- a-Ga-Zn-O (cation ratio Ga:Zn = 5:1), O atom (neighbours Ga at 1.87 Å (which has 4 O), Ga at 1.89 Å (4 O), Ga at 1.91 Å (4 O)), undefected host, quenched structure no. 6: r2SCAN ΔSCF (remark: not checked against measurements; a learned potential made the glass) O 1s binding energy relative to the average for oxygen in the defect-free film 0.83 eV
- a-Al2O3 on a-InGaZnO4, O atom (bonded to 3 Al at 1.80 to 1.90 Å; 2.8 Å from the defect's centre; 1.0 Å into the amorphous Al2O3 from the interface) at an O vacancy with added F (charge +1; 0.9 Å into the amorphous Al2O3 from the interface) in a stack: HSE06 ΔSCF (remark: atoms' shifts narrowly missed their lab check; one small model of the interface; includes a wider rearrangement of the stack; atoms move off their sites) O 1s core-electron binding energy shift (ΔCEBE), zeroed at the interior average of the amorphous Al2O3 film without the defect 1.13 eV